## MgZn2Se3 (Cc), F on Se's site, site 4a at 0.37 0.41 0.12, in the growth that favours it most
r2SCAN with HSE06 band edges results
formation energy with Fermi level in mid gap: 1.15 eV